compound, case, functional, remark, estimated asymptotic outward kinetic energy of I for an initial recoil energy of 4.355 eV [eV], estimated asymptotic outward kinetic energy of I for an initial recoil energy of 4.594 eV [eV]
H-terminated Si(100)-(2×1) (initially one H per dimer atom) with 3.4 H atoms per nm² replaced by I, "recoil ejection of I from the surface, topmost I, bonded to 1 surface Si atom, initial velocity along the outward normal, 1.18 nm² supercell, T = 0 K", r²SCAN molecular dynamics, not checked against measurements, 0.18, 0.45